{"formula": "BiKSTe", "sg": "#11", "xc": "DFT (r2SCAN)", "energy difference ΔE with respect to the R3m arrangement having 33% dissimilar-atom pairs [meV atom⁻¹]": 8.295}